Computed values

[HSE06] C₄H₁₄Br₄N₂Sn (space group P2₁/c): theoretical band gap = 3.76 eV
[HSE06] Sr3Ca5Mn4Fe4O24 (space group Cm): theoretical gap of one spin = 2.25 eV
[r²SCAN shifted to the HSE06 gap] Rb₃LaPu₂O₉ (space group P3m1): refractive index at 589 nm (across c) = 2.25, refractive index at 589 nm (along c) = 2.26
[r²SCAN+rVV10] Cs₃La₂PuSe₆ (space group C2/m): electrons per atom (filled shells, Pu 5f) = 5.3, band centre from the valence band top (filled shells, Pu 5f) = -0.58 eV, electrons per atom (filled shells, Se 4p) = 4.8, band centre from the valence band top (filled shells, Se 4p) = -2.09 eV
[r²SCAN+rVV10 shifted to the HSE06 gap] C12H18Au2CuN6 (space group P21): refractive index at 589 nm (nearly perpendicular to the ab plane) = 1.72, refractive index at 589 nm (along b) = 1.79, refractive index at 589 nm (at 3° from a) = 1.85
[r2SCAN] LiCuGa₂S₄ (space group I4̄): mean Bader basin volume (Li) = 3.5 Å³, mean Bader basin volume (Cu) = 14.3 Å³, mean Bader basin volume (Ga) = 12.5 Å³, mean Bader basin volume (S) = 27.6 Å³
[r2SCAN] Ta₅V (space group Cmcm): electrons per atom (filled shells, Ta 5d) = 4.0, band centre from the Fermi level (filled shells, Ta 5d) = -1.79 eV, electrons per atom (filled shells, V 3d) = 3.9, band centre from the Fermi level (filled shells, V 3d) = -1.33 eV
[r²SCAN shifted to the HSE06 gap with spin–orbit coupling] ThPaSbN₂ (space group I4mm): refractive index at 589 nm (across c) = 3.85, refractive index at 589 nm (along c) = 4.12
[r²SCAN+rVV10 shifted to the HSE06 gap] RbKSbF₅ (space group Cmcm): onset of direct absorption at 1 per μm = 6.21 eV, theoretical onset above band gap = 0.14 eV, onset of direct absorption at 10 per μm = 6.23 eV, direct absorption at 589 nm = 0.00 per μm, efficiency of an ideal solar cell 0.5 μm thick by direct absorption = 0.0 %
[r²SCAN+rVV10] Rb₂CaPbSb₂ (space group Ibam): quadrupole coupling size (Sb) = 231 MHz, highest NQR line (Sb) = 61.5 MHz
[r²SCAN+rVV10] C₅H₆Br₂S₅ (space group P1̄): electrons per atom (filled shells, C 2p) = 3.2, electrons per atom (filled shells, H 1s) = 0.6, band centre from the valence band top (filled shells, H 1s) = -5.52 eV, electrons per atom (filled shells, S 3p) = 3.8, electrons per atom (filled shells, Br 4p) = 5.3, band centre from the valence band top (filled shells, Br 4p) = -2.02 eV
[r2SCAN] LaRh₆Sb₄ (space group P6̄m2): resistivity times mean free path along worst axis = 28.2 ×10⁻¹⁶ Ω m²